PET-OMat-S (machine-learned potential) predicts that CdGa3In2Sr2Zn2 (C2) has a transverse sound velocity vt of the polycrystalline aggregate of 1.745 km/s and a Debye temperature (elastic) of 200.6 K.
HSE predicts that AuBiCsK (Ama2) has a transverse sound velocity vt of the polycrystalline aggregate of 0.905 km/s and a Debye temperature (elastic) of 87.60 K.
GGA-PBEsol gives Ge4MgSe5 (C2/m) a transverse sound velocity vt of the polycrystalline aggregate of 2.803 km/s and a Debye temperature (elastic) of 332.7 K.
PET-MAD-S 1.6+D3(BJ) (machine-learned potential) predicts that AgC6Cu2K3 (C2/m) has a transverse sound velocity vt of the polycrystalline aggregate of 2.509 km/s and a Debye temperature (elastic) of 296.3 K.
GGA-PBEsol gives AlGa6O12Sc (R-3) a transverse sound velocity vt of the polycrystalline aggregate of 3.625 km/s and a Debye temperature (elastic) of 561.0 K.
PET-OMat-S (machine-learned potential) gives Al3Ge2In3Sc3Sn (P-1) a transverse sound velocity vt of the polycrystalline aggregate of 2.174 km/s and a Debye temperature (elastic) of 265.8 K.
PET-OMat-S (machine-learned potential) gives CoNi8Pd3 (C2/m) a transverse sound velocity vt of the polycrystalline aggregate of 2.843 km/s and a Debye temperature (elastic) of 413.3 K.
GGA-PBEsol gives MgS2Te2Zn3 (Pm) a transverse sound velocity vt of the polycrystalline aggregate of 2.168 km/s and a Debye temperature (elastic) of 250.1 K.
GGA-PBEsol predicts that Sr4SeTe3 (Cmmm) has a transverse sound velocity vt of the polycrystalline aggregate of 2.184 km/s and a Debye temperature (elastic) of 221.7 K.
r²SCAN predicts that CoGe4 (Ccce) (remark: doubtful) has a transverse sound velocity vt of the polycrystalline aggregate of 3.052 km/s and a Debye temperature (elastic) of 395.8 K.
PET-OMat-S (machine-learned potential) gives Au5Mg4Nb2Pd (I4/mmm) a transverse sound velocity vt of the polycrystalline aggregate of 1.917 km/s and a Debye temperature (elastic) of 246.7 K.
HSE predicts that IrNi (Pmmn) has a transverse sound velocity vt of the polycrystalline aggregate of 2.848 km/s and a Debye temperature (elastic) of 409.3 K.
revPBE0 predicts that CdSSeTe2Zn3 (Cm) has a transverse sound velocity vt of the polycrystalline aggregate of 2.118 km/s and a Debye temperature (elastic) of 234.9 K.
GGA-PBEsol gives AcCs2LaSSe3 (Pm) a transverse sound velocity vt of the polycrystalline aggregate of 1.869 km/s and a Debye temperature (elastic) of 188.8 K.
DFT-LDA predicts that As2MoTa (Imm2) has a transverse sound velocity vt of the polycrystalline aggregate of 3.132 km/s and a Debye temperature (elastic) of 411.1 K.
Stillinger-Weber (force field) gives CdHgSe3TeZn2 (Cm) a transverse sound velocity vt of the polycrystalline aggregate of 2.078 km/s and a Debye temperature (elastic) of 231.4 K.